Calculated properties

ordered InSb0.5As0.5 (I-42d) was studied in r2SCAN+rVV10, where its MFP below which phonons contribute 50% of κ_lat at room temperature (r²SCAN, BTE) equals 419.8 nm and its proportion of heat-carrying phonon scattering due to four-phonon interactions in an r2SCAN BTE calculation at room temperature equals 18.8 %.
Within r2SCAN, Na3BeAlSi2O8 (P21212) is found to have a MFP below which phonons contribute 50% of κ_lat at room temperature (r²SCAN, BTE) of 51.2 nm, an average lattice thermal conductivity κL at room temperature without isotope scattering (Boltzmann transport equation, r2SCAN) of 4.03 W/m-K and a proportion of heat-carrying phonon scattering due to four-phonon interactions in an r2SCAN BTE calculation at room temperature of 11.0 %.